Compound  Symmetry  System  Functional  sum of Hf atomic spin populations [electrons]  sum of O atomic spin populations [electrons]  sum of Sc atomic spin populations [electrons]
monoclinic HfO2  P2_1/c  (V_O + Sc_Hf) complex, defect charge +2, S = 1/2, O position (3 × Hf, d_avg = 2.08 Å), ~C1 point symmetry  DD-PBE0 on HSE06 geometries  -0.02  1.03  -0.01